DFT results

According to r²SCAN, the barium thorium zirconium oxide Ba3ThZr2O9 in P-3m1 has an energy above hull (E_hull) of 48 meV per atom, a cohesive energy per atom of 6.84 eV per atom, a ρ_calc of 6.63 g/cm^3 and an energy of formation including the spin-orbit interaction of -3.570 eV per atom.

According to r2SCAN+rVV10, Ca4Bi2Sb in I-42d has a bulk modulus B of 40 GPa.

According to r²SCAN, CuNi2S4 in Fd-3m has a total magnetic moment per atom of 0.14 Bohr magnetons per atom.

According to r²SCAN, Ba5ZnAl5 intermetallic in P-6m2 has a stiffness matrix element C11 of 54.4 GPa, a stiffness matrix element C12 of 12.6 GPa, a stiffness matrix element C13 of 14.1 GPa, a stiffness matrix element C33 of 53.4 GPa and a stiffness matrix element C44 of 14.0 GPa.